Computed values

formula; space group; system; theory; remark; result
As2S9; R32; -; r²SCAN+rVV10; -; "electrons' least distance to the next band, among the states near their edge 0.28 eV; electron mass in the lightest direction 1.37 mₑ; electron mass in the heaviest direction 1.49 mₑ; distance from the electrons' edge to the other spin's 0.00 eV; electrons' distance to the next band at their edge 0.38 eV; holes' least distance to the next band, among the states near their edge 0.15 eV"
BaCa2O3; P-3m1; (01-12) facet; r2SCAN; -; ionization energy 3.7 eV
ThAgPO; R-3m; -; r2SCAN; -; "shear modulus 59 GPa; Young's modulus 152 GPa"
MgHf2TiN4; P3_121; (10-11) facet; r2SCAN; -; surface energy 1.5 J/m2
BeHf4Zr2Cl12; P-1; -; HSE06; -; theoretical band gap 1.6 eV
MgZrCl6; P-31c; -; r²SCAN+rVV10; -; net magnetic moment 0.0 μB/atom
Cs3Mo2O8; C2/c; -; r²SCAN+U; the magnetic order is undecided; "largest atomic moment 0.43 μB; magnetisation 0.04 T; lead of parallel spins over the best other order 0.0 meV per magnetic atom"
CaB3N4H; P2_1/c; -; r2SCAN; -; volume 10 Å³/atom
Ba2Cu3O6; P42212; -; r2SCAN; the magnetic order is undecided; "largest atomic moment 0.57 μB; magnetisation 0.07 T; lead of parallel spins over the best other order 0.0 meV per magnetic atom"
Bi3Ge5BPoO18; P1; -; r²SCANh; -; theoretical band gap 4.3 eV
dolomite-type SrSn(BO3)2; R-3; -; r²SCAN+rVV10; -; formation energy -2.7 eV/atom
GaB6; P-3m1; -; r2SCAN; -; net magnetic moment 0.0 μB/atom
Mn2HfN3; C2/m; -; r2SCAN; -; "density 8.47 g/cm³; energy above competing phases 73 meV/atom; cohesive energy 5.54 eV/atom; states at Fermi level 0.15 per eV per atom"
Rb8CrMo7Sb8O48; Cm; -; HSE06; -; theoretical band gap with spin-orbit coupling 2.55 eV
Hf4ZrC4; I4/m; -; r2SCAN; -; "shear modulus 153 GPa; Young's modulus 366 GPa"
BaSnF6 (barium hexafluorostannate); R-3; -; r2SCAN; -; volume 15 Å³/atom